DFT results

Formula	Symmetry	Case	Theory	Remark	Surface energy [J/m²]
hexagonal ZrTaPd₆(202̄1) surface	P6₃/mmc, #194	-	r2SCAN	-	1.95
Sr2CaF6	Immm	(101) surface	r2SCAN+rVV10	-	0.53
rhombohedral ZnAlAsS(112̄0) surface	R3m, #160	-	r2SCAN+rVV10	-	0.79
Hf3BN	Pnma	(301) surface	r2SCAN	-	2.45
tetragonal Y₂MgCu₂(001) surface	P4/mbm, #127	-	r2SCAN	-	1.18
tetragonal YCu₄Al₈(101) surface	I4/mmm, #139	-	r2SCAN	-	1.24
LiGdHg7Zn7Se8S8	Cm	(101) surface	r2SCAN+rVV10	-	0.52
hexagonal Ca₆RhCu₃Zn₂As₆(112̄1) surface	P6̄2m, #189	-	r2SCAN	-	0.96
orthorhombic Cs₃ErAs₂(100) surface	Pccm, #49	-	r2SCAN	may be polar	0.33
orthorhombic Sc₃RuBr₄(001) surface	Pnma, #62	-	r2SCAN	-	0.10
cubic BiBAsO₃(BO₃)	P2₁3, #198	(110) facet	r2SCAN	perhaps lowered by a distortion	0.51
Li3In3SiTe4Se4	Pc	(130) surface	r2SCAN+rVV10	may be polar	0.46
ZrTiO4	I-4m2	(101) surface	r2SCAN+rVV10	-	0.97
monoclinic Na₁₁AgBiNb₃O₁₆(021) surface	Cm, #8	-	r2SCAN	-	0.50
monoclinic barium monogermanide(100) surface	P2₁/c, #14	-	r2SCAN	-	0.38
orthorhombic Li₂CuI₃(010) surface	Cmc2₁, #36	-	r2SCAN+rVV10	-	0.22
orthorhombic Zr₂TiN(103) surface	Immm, #71	-	r2SCAN	-	1.78
triclinic KTl₃Cr₂V₂Cl₁₀F₂(010) surface	P1, #1	-	r2SCAN	-	0.13
triclinic NaLi₄Mg₄Zn₅BeAl₅Te₂₀(245) surface	P1, #1	-	r2SCAN	-	0.35
tetragonal Nb₅Sb₄(120) surface	I4/m, #87	-	r2SCAN	-	0.95
rhombohedral Ta₈Pt₂C₇(0001) surface	R3̄m, #166	-	r2SCAN	-	1.27
Ba7Bi2Te4	P1	(1-11) surface	r2SCAN+rVV10	-	0.51
rhombohedral Zr₃WRe₅(011̄8) surface	R3̄m, #166	-	r2SCAN	-	3.01
In2WO4	C2	(001) surface	r2SCAN+rVV10	-	0.20
hexagonal BaAu₂Sn(101̄2) surface	P6₃/mmc, #194	-	r2SCAN	-	0.56
rhombohedral Ca₂Ge₃O₈(112̄0) surface	R3̄c, #167	-	r2SCAN	-	0.95
α-manganese arsenide(101̄1) surface	-	-	r2SCAN	-	0.94
RbBa2AgHg2Se2S2F2	C2/m	(010) surface	r2SCAN	may be polar	0.68
trigonal Sc₂HfPb₂N₂(0001) surface	P3̄m1, #164	-	r2SCAN	-	0.20
cubic KPt₄Ge₁₂(110) surface	Im3̄, #204	-	r2SCAN	-	0.88
Pd4Sb	R-3m	(02-21) surface	r2SCAN	-	1.14
hexagonal KNbTe₂(101̄3) surface	P6₃/mmc, #194	-	r2SCAN+rVV10	may be polar	0.49